1. amorphous In-Zn oxide (In:Zn = 2:1), Zn atom (bonded to 5 O; 3.28 Å from the defect) at an O vacancy (charge 0; the missing O was bonded to 2 In and 2 Zn; nearest metals In at 1.7 Å, Zn at 2.2 Å, In at 2.4 Å, Zn at 2.6 Å and Zn at 3.3 Å): DFT (r2SCAN) (remark: such values missed their lab check; a learned potential made the glass) ⁶⁷Zn quadrupolar coupling constant C_Q 17.9 MHz, quadrupolar asymmetry parameter ηQ 0.61
2. amorphous In-Ga-Zn oxide (In:Ga:Zn = 1:3:6), Zn atom (bonded to 4 O at 1.92 to 2.11 Å), defect-free, quenched sample 1: LAK on r²SCAN geometries (remark: such values missed their lab check; a learned potential made the glass) ⁶⁷Zn quadrupolar coupling constant C_Q 22.6 MHz
3. a-In-Zn-O (cation ratio In:Zn = 1:2), Zn atom (bonded to 4 O at 1.90 to 2.06 Å), defect-free quenched configuration #1: r²SCAN with semicore states (remark: such values missed their lab check; a learned potential made the glass; the sign means little, as η is near 1) ⁶⁷Zn quadrupolar coupling constant C_Q -20.6 MHz
4. InGaZnO4 in the amorphous phase, Zn atom (bonded to 5 O; 3.75 Å from the defect) at interstitial H (charge -1; as a hydroxyl; nearest metals Zn at 2.3 Å, Zn at 2.5 Å, Ga at 2.6 Å, Zn at 2.6 Å and Ga at 2.7 Å): LAK on r²SCAN geometries (remark: such values missed their lab check; a learned potential made the glass; metals trap two of the electrons, and in HSE06 such forms are almost never as stable as charge +1) ⁶⁷Zn quadrupolar coupling constant C_Q -15.4 MHz
5. amorphous In-Zn oxide (In:Zn = 1:5), Zn atom (bonded to 4 O at 1.92 to 1.98 Å), defect-free, quenched sample 1: HSE06 on r²SCAN geometries (remark: such values missed their lab check; a learned potential made the glass) ⁶⁷Zn quadrupolar coupling constant C_Q 17.2 MHz
6. amorphous In-Ga-Zn-O (In:Ga:Zn = 1:1:2), Zn atom (bonded to 4 O; 2.48 Å from the defect) at interstitial H (charge -1; as a hydroxyl; nearest metals Zn at 2.5 Å, Zn at 2.6 Å, Ga at 2.9 Å, In at 3.4 Å and Ga at 3.5 Å): LAK on r²SCAN geometries (remark: such values missed their lab check; a learned potential made the glass; metals trap two of the electrons, and in HSE06 such forms are almost never as stable as charge +1) ⁶⁷Zn quadrupolar coupling constant C_Q 23.7 MHz
7. amorphous In-Ga-Zn-O (In:Ga:Zn = 1:3:2), Zn atom (bonded to 4 O at 1.94 to 2.01 Å), defect-free quenched configuration #4: DFT (r2SCAN) (remark: such values missed their lab check; a learned potential made the glass) ⁶⁷Zn quadrupolar coupling constant C_Q -12.3 MHz, quadrupolar asymmetry parameter ηQ 0.55
8. amorphous In-Ga-Zn-O (In:Ga:Zn = 3:1:2), Zn atom (bonded to 4 O; 2.34 Å from the defect) at interstitial H (charge -1; as H on metal; nearest metals In at 1.8 Å, Ga at 2.2 Å, Zn at 2.3 Å, In at 3.1 Å and In at 3.3 Å): DFT (r2SCAN) (remark: such values missed their lab check; a learned potential made the glass; usually not the lowest form at this charge) ⁶⁷Zn quadrupolar coupling constant C_Q 13.7 MHz, quadrupolar asymmetry parameter ηQ 0.07